First-principles data

* reaction Ir(acac)2* → Ir(CH3C(O)CHC(CH2)O)(acac)* + H* on Si-terminated IrSi(011) (axes b < a < c), acac: acetylacetonate: rev-vdW-DF2 (remark: this method missed its lab check) activation barrier from the adsorbed reactant 0.54 eV
* Σ3 (110)/(114)[1-10] asymmetric tilt grain boundary in fluorite NiSi2: RPBE (remark: not checked against measurements; the cut leaves faces that lie above the crystal's plain ones) work of separation 1.66 J/m²